With HSE06 on r²SCAN geometries, we obtain for an O atom (bonded to 3 In and 1 Ga at 1.84 to 2.31 Å) in amorphous InGaZnO4 (cooled at 270 K/ps) (defect-free, quenched sample 4) (remark: such values missed their lab check; a learned potential made the glass) a ¹⁷O C_Q of 3.28 MHz.